GGA-PBEsol predicts that Ta₂MoGa₂ [P4/mbm, no. 127] (remark: without LO-TO splitting) has a top zone-centre optical mode of 317 cm-1.
MACE-MPA-0 (machine-learned potential) gives Mn₂Fe₄Ni [R-3m, no. 166] (remark: without LO-TO splitting) a top zone-centre optical mode of 210 cm-1.
GGA-PBEsol gives MgLaIr₂Ge₂ [P-3m1, no. 164] (remark: without LO-TO splitting) a top zone-centre optical mode of 282 cm-1.
r²SCAN gives Zr2BTe [P63/mmc] (remark: without LO-TO splitting) a top zone-centre optical mode of 507 cm-1.
rVV10 gives Mg₂Al₂S₂Se₃ [P-3m1, no. 164] (remark: without LO-TO splitting) a top zone-centre optical mode of 545 cm-1.
GGA-PBEsol predicts that MnRh₃Ga₂ [P-3m1, no. 164] (remark: without LO-TO splitting) has a top zone-centre optical mode of 253 cm-1.
GGA-PBEsol gives Fe₂Zr₃Si₄ [C2/m, no. 12] (remark: without LO-TO splitting) a top zone-centre optical mode of 472 cm-1.
GGA-PBEsol predicts that CuGe₂P₃ [Cc, no. 9] (remark: without LO-TO splitting) has a top zone-centre optical mode of 391 cm-1.
GGA-PBEsol predicts that Cs₂NiCl₅ [I4mm, no. 107] (remark: without LO-TO splitting) has a top zone-centre optical mode of 358 cm-1.
GGA-PBEsol gives LaInAl [P-6m2] (remark: without LO-TO splitting) a top zone-centre optical mode of 272 cm-1.
PET-OMAD-S (machine-learned potential) gives Zr₃NbGa₂C₂ [P3m1, no. 156] (remark: without LO-TO splitting) a top zone-centre optical mode of 605 cm-1.
PET-OMat-S (machine-learned potential) predicts that YCuP [P-6m2, no. 187] (remark: without LO-TO splitting) has a top zone-centre optical mode of 338 cm-1.
r²SCAN predicts that CoPd₄Ni₃ [P3m1, no. 156] (remark: without LO-TO splitting) has a top zone-centre optical mode of 271 cm-1.
PET-OMAD-S (machine-learned potential) gives ordered Ge₂.₅Si₁.₅C [Imm2, no. 44] (remark: without LO-TO splitting) a top zone-centre optical mode of 583 cm-1.
MACE-MPA-0 (machine-learned potential) predicts that Nb₂Co₃Al [P6₃/mmc, no. 194] (remark: without LO-TO splitting) has a top zone-centre optical mode of 419 cm-1.
GGA-PBEsol gives LaYCrN₄ [P2₁/m, no. 11] (remark: without LO-TO splitting) a top zone-centre optical mode of 891 cm-1.